compound & symmetry & case & theory & remark & effective activation energy of Rh vacancy diffusion along the c axis at 300 °C (formation + migration) [eV] & apparent c-axis diffusion activation energy at 300 °C, Rh antisite–vacancy complex mechanism, formation plus migration [eV] & apparent c-axis diffusion activation energy at 300 °C, Si antisite–vacancy complex mechanism, formation plus migration [eV] & Q$_{eff}$ for c-axis diffusion via divacancies at 300 °C, E$_f$ + E$_m$ [eV] & E$_a$,eff for Rh_i-mediated diffusion along [001] at 300 °C (formation + migration) [eV] \\
\hline
rhodium silicide (RhSi) & Pnma & 0.2 at% Si above stoichiometry & r²SCAN + dilute-defect thermodynamics & this method missed its lab check on diffusion in compounds; a lower path may exist & 4.05 & 10.85 & 2.94 & 5.55 & 6.80 \\